Crystal & Symmetry & Case & Theory & Remark & Result \\
\hline
surface step SiH$_{3}$N(CH$_{3}$)$_{2}$* → SiH$_{2}$N(CH$_{3}$)$_{2}$* + H* on the Ni termination of δ-Ni$_{2}$Si(100) (cell axes b < a < c) covered beforehand with 2.9 CH$_{2}$CHCH$_{2}$ per nm² & - & 1.05 nm² of surface per periodic cell & harmonic transition-state theory on r2SCAN+rVV10//rev-vdW-DF2 & the same calculation in rev-vdW-DF2 missed its lab check on clean surfaces' barriers; the layer rearranges into a higher form than its reference, and a lower one may exist; may be too fast, as any rise to the separated fragments isn't counted & common logarithm of the reaction probability per surface collision from the gas phase at 300 °C, layer blocking not included 0.0 \\
aqueous [Hf(C6H5O3)(OH)3(H2O)] & - & distorted octahedral, singlet, ligand bound by 1 carbonyl O and 1 phenolic O; ligand, in any protonation state: maltolate & ωB97M-V/SMD//B3LYP-D4 with no outer waters & - & HOMO energy -8.614 eV; lowest unoccupied MO energy (orbital may be spatially diffuse) 0.379 eV; gas-to-solution transfer energy (continuum solvent model) -149.4 kJ mol⁻¹; total dipole μ$_{tot}$ 14.77 D \\
clean (111) surface of aluminum & - & Ga atom (in C4H10Ga; bonded to 2 C, and to 3 Al of the surface) of reacted GaEt3 (split into C4H10Ga (on Al) and C2H5 (on Al)), adsorbate coverage of 0.91 per nm² & RPBE ΔSCF on r2SCAN+rVV10 geometries & not checked against measurements; other products may be lower & ΔBE Ga 2p3/2 + φ (ref. Ga bonded to 3 C in gaseous GaEt3, φ of the adsorbate-free surface) -2.54 eV \\
β-Ga$_{2}$O$_{3}$ & - & vacancy–N defect pair ($\mathrm{V_{Ga}}$–$\mathrm{N_{O}}$), 4 O around the Ga site (mean 1.84 Å) and 3 Ga around the O site (mean 1.87 Å), M = 2 μ_B for charge 0, 1 μ_B for charge -1 & HISS + one-dimensional multiphonon theory with HSE06 coupling & one charge is never the lowest (negative U); the host also self-traps holes; from an extrapolated curve; other routes probably dominate; such values missed their lab check badly, and real capture can be far faster & σ$_{p}$ (direct multiphonon, 300 K, q = -1) 2.8e-20 cm² \\
P substituting for Ti in amorphous Ti$_{38}$B$_{25}$N$_{37}$ & - & mean of the per-site values & PBEsol on r2SCAN geometries & not checked against measurements; a learned potential made the glass; only 1 site gave a value; sites were chosen for an easy hop of the host's atom & attractive interaction energy with a neighbouring Ti vacancy (negative if repulsive) 1.09 eV; Q − Q$_{self}$ for the vacancy hop, with Ti as the self-diffusing atom (barrier difference less binding) -0.52 eV \\
alpha-cristobalite SiO$_{2}$ (101) surface carrying 4.9 × 10¹⁴ single silanols/cm² & - & band of the Si-O stretch of OH bonded to Si (mixed with the motion of the slab's own bonds; bend of OH bonded to Si; the lower in wavenumber of 2 such; one mode per cell) at the reacting site after the step O-HfI3* + H2S → O-HfI2(SH)* + HI (earlier: HfI4 binds at O-H and loses I as HI), cell covering 1.6 square nanometres & rev-vdW-DF2 & not checked against measurements; the product may have lower forms & integrated IR absorption intensity per cell, polarised along the surface normal 47 km/mol \\
pristine GaSb(110) & - & etch step SF4(g) → F (on 1 Ga) + SF3 (on 1 Sb) (SF4 breaking its S-F bond), computational cell spanning 1.58 nm² in the surface plane & r2SCAN+rVV10 & charges from the smooth valence density & net Bader charge on the atoms originating from the gas, with the products adsorbed -0.50 e \\
Si & - & Mn–Ga defect pair ($\mathrm{Mn_{i}}$–$\mathrm{Ga_{Si}}$), charge 0, spin 2, about Cs symmetry, nucleus: Si with 4 Si at 2.34 to 2.43 Å and 1 Mn at 2.45 Å, 2.45 Å from the atom with the most spin & r2SCAN on HSE06 geometries & - & local spin population from Voronoi analysis 0.044 electrons \\
gas-phase addition pathway from MoOCl$_{3}$ + BCl$_{3}$ to Mo(BCl$_{2}$O)Cl$_{4}$ & - & - & PBE0-D3(BJ)//ωB97X-D3(BJ) & not checked against measurements & H(products) − H(reactants) at 298 K -36.5 kJ mol⁻¹ \\
ordered InAs$_{0.25}$P$_{0.75}$ & P-43m & interstitial Ag ($\mathrm{Ag_{i}}$), ordered alloy & r2SCAN+rVV10 with HSE06 band edges + a hydrogenic model with r2SCAN's band mass & a lower state may be missing; less sure for a partly filled d or f shell & (+1/0) defect level above the top of the valence band 1.14 eV; (+1/0) defect level below the bottom of the conduction band 0.01 eV \\
adsorbate-free Ir(111) & - & reaction F* + SiMe3* → SiMe3F (ligand's removal by a reducing agent's fragment; following SiMe3F → SiMe3* + F*; the grafted Si is bonded to one Ir of the surface), cell cross-section 1.02 nm² parallel to the surface & rev-vdW-DF2//r2SCAN+rVV10 & not checked against measurements; other bonds change too & energy of reaction to the separated products -0.31 eV; reaction energy, final state = products on the surface before desorption -0.55 eV; energy of desorption of the gaseous product 0.24 eV \\
O vacancy close to the interface of a HfO$_{2}$/SiO$_{2}$ gate stack on Si$_{0.5}$Ge$_{0.5}$(001) biaxially strained to match Si & - & 0.3 Å into the Si0.5Ge0.5 from interface 1, the upper (001) face of Si0.5Ge0.5 against SiO2, total charge +1, reaction: Si-H-Si → Si-Si + H on a nearby anion & HSE06 & one path at one site in one model; not checked against measurements & activation barrier in the forward direction 2.17 eV \\
PtAl$_{2}$ & Fm-3m & fluorite, sheared on the (111) plane in the [1-10] direction, all other stresses relaxed to zero & r2SCAN & not checked against measurements; approximate; only a few wavevectors were tested & ideal strength (true stress, limited by phonon instability) 2.94 GPa; engineering shear strain at which the crystal first becomes unstable 9.2 % \\
the gas-phase reaction NiHI → Ni + HI & - & - & CCSD(T)//PBE0-D3(BJ) & not checked against measurements; the saddle lies below the separated products; a large T1 diagnostic; the program warned about an electronic state & one-step enthalpic barrier at 298 K 161.9 kJ mol⁻¹ \\
MgO (rock salt) with 4 of Mg substituted by Al plus 2 Mg-site vacancies in 16 formula units & - & minimum-energy configuration among those examined, no residual stress, sp. gr. C2/m & r2SCAN+rVV10 & not checked against measurements & ECoN(Mg) 5.8; maximum deviation of magnesium from its ideal crystallographic position 0.13 Å; maximum deviation of oxygen from its ideal crystallographic position 0.28 Å \\
CaF$_{2}$ & Fm-3m & interstitial Cr ($\mathrm{Cr_{i}}$) & r2SCAN with HSE06 band edges & a lower state may be missing; less sure for a partly filled d or f shell; an unsure finite-size correction; the carriers may be the host's own; a charge may not be stable; the host's gap may be too narrow & (+4/+3) defect level above the top of the valence band 0.39 eV; (+4/+3) defect level below the bottom of the conduction band 9.06 eV \\
the gas-phase protolysis MoHCp(CO)3 + HCOOH → MoH(HCOO)(CO)3 + CpH & - & - & PBE0-D3(BJ)//ωB97X-D3(BJ) (ωB97X-V for some structures) & the same calculation in ωB97M-V missed its lab check on transition metals' reaction enthalpies & H(products) − H(reactants) at 298 K 130.8 kJ mol⁻¹ \\
MgO & - & substitutional Pd on the Mg site ($\mathrm{Pd_{Mg}}$), charge +2, atom: O with 1 Pd at 2.03 Å and 5 Mg at 2.14 to 2.25 Å, 2.0 Å from the defect & r2SCAN ΔSCF & such values missed their lab check; less sure, as charge may have moved towards the hole & O 1s binding energy shift with respect to the pristine bulk 1.44 eV; screening contribution to the O 1s binding-energy shift with respect to the pristine crystal -0.79 eV \\
the gas-phase ligand exchange TaH3Cp2 + SiH3N(CH3)2 → TaH2(N(CH3)2)Cp2 + SiH4 & - & - & PW6B95-D3(BJ)//ωB97X-D3(BJ) & not checked against measurements & enthalpy of activation at 298 K (singlet pathway, from separated reactants) 109.6 kJ mol⁻¹ \\
gaseous P(NMe2)3 & - & name: tris(dimethylamino)phosphine & G0W0@ωB97X-D3(BJ)//ωB97X-D3(BJ) & - & E$_{B}$ of occupied level 7 (numbered from the HOMO, degenerate levels grouped) 12.9 eV; E$_{B}$ of occupied level 8 (numbered from the HOMO, degenerate levels grouped) 13.2 eV; E$_{B}$ of occupied level 9 (numbered from the HOMO, degenerate levels grouped) 13.7 eV; E$_{B}$ of occupied level 10 (numbered from the HOMO, degenerate levels grouped) 14.1 eV; E$_{B}$ of occupied level 11 (numbered from the HOMO, degenerate levels grouped) 14.5 eV; E$_{B}$ of occupied level 12 (numbered from the HOMO, degenerate levels grouped) 14.8 eV \\
Sn on In's site near the interface of amorphous HfO2 on amorphous In3GaZn2O8 & - & 4.0 Å into the amorphous In3GaZn2O8 from interface 2, at a site bonded to 5 O, Fermi level at the VBM of amorphous In3GaZn2O8, against grey Sn and tetragonal In & r2SCAN & one site in one model; not checked against measurements & formation energy of the defect with charge q = +1 -1.15 eV \\
Ti$_{2}$AlN & P6$_{3}$/mmc & substitutional Ir on the N site ($\mathrm{Ir_{N}}$) & r2SCAN & - & Ir Bader charge -3.00 e; local magnetic moment on Ir 0 μ_B; relaxation volume 24.9 Å3; shortest Ir-Ti interatomic distance 2.24 Å; shortest Ir-Al interatomic distance 2.69 Å \\
reaction Si(CH3)(CHCH2)* → SiCH3* + CH2CH* on Al/Cu-terminated η2-CuAl(001) (axes b < c < a) & - & - & optB88-vdW//rev-vdW-DF2 & the same calculation in rev-vdW-DF2 missed its lab check & forward barrier E$_{a}$,fwd, referenced to the adsorbed reactant 1.17 eV \\
monoclinic HfO2 & P21/c & C on O's site next to Si on Hf's site, on the O site with 4 Hf neighbours at a mean 2.20 Å, net spin 0 μB at charge 0 and 1 μB at charge -1 & HISS & it has rearranged away from the named sites; one charge is never the lowest (negative U); a lower electronic state was found; such values missed their lab check & vertical optical transition energy for electron ionization at q = -1 4.85 eV \\